DFT results

## Nb2V4O9 (space group No. 165)
DFT-r2SCAN results
density: 5.46 g/cm³
cohesive energy: 6.45 eV/atom